{"compound": "monoclinic IrPd2Te4", "space_group": "C2/m", "method": "DFT (r2SCAN)", "remark": "elastically unstable", "mass density [g/cm3]": 9.43}
{"compound": "tetragonal Sn4Zn3PtSr2", "space_group": "P-4m2", "method": "DFT (r2SCAN)", "mass density [g/cm3]": 7.20}
{"compound": "trigonal BiCoP2O8", "space_group": "P-3m1", "method": "r2SCAN+U", "mass density [g/cm3]": 5.12}
{"compound": "orthorhombic Ga4Mg3", "space_group": "Immm", "method": "DFT (r2SCAN)", "remark": "elastically unstable", "mass density [g/cm3]": 4.53}
{"compound": "monoclinic W2CuYbO8", "space_group": "P2/c", "method": "DFT (r2SCAN)", "mass density [g/cm3]": 8.36}
{"compound": "monoclinic Pu3CrRb2O12", "space_group": "C2/m", "method": "DFT (r2SCAN)", "mass density [g/cm3]": 6.32}
{"compound": "alpha′-europium orthosilicate", "measured": "Eu2SiO4 (monoclinic, P21/c): density 6.67 g/cm³ (single crystal, 293 K)", "method": "DFT (r2SCAN)", "mass density [g/cm3]": 6.84}
{"compound": "Sr2MgZnBi4", "space_group": "I-4m2", "method": "r2SCAN+rVV10", "mass density [g/cm3]": 7.53}
{"compound": "cubic Cr4NiCuSe8", "space_group": "F-43m", "method": "DFT (r2SCAN)", "mass density [g/cm3]": 5.74}
{"compound": "tetragonal strontium hexafluoroaurate (SrAu2F12)", "space_group": "P-4m2", "method": "r2SCAN+rVV10", "mass density [g/cm3]": 4.90}
{"compound": "tetragonal Zn3Au4AgCa2", "space_group": "P-4m2", "method": "DFT (r2SCAN)", "remark": "elastically unstable", "mass density [g/cm3]": 9.61}
{"compound": "rhombohedral Fe4Co4CaSr7O24", "space_group": "R3m", "method": "r2SCAN+U", "mass density [g/cm3]": 5.54}
{"compound": "LaIrPdSn2", "space_group": "P21/m", "method": "DFT (r2SCAN)", "mass density [g/cm3]": 9.99}
{"compound": "monoclinic AgGa2O6P", "space_group": "C2/c", "method": "DFT (r2SCAN)", "mass density [g/cm3]": 4.90}
{"compound": "tetragonal Au3CuLa2Ge4", "space_group": "P-4m2", "method": "DFT (r2SCAN)", "mass density [g/cm3]": 9.93}
{"compound": "tetragonal AlNi14Mo", "space_group": "P4/mmm", "method": "DFT (r2SCAN)", "mass density [g/cm3]": 9.00}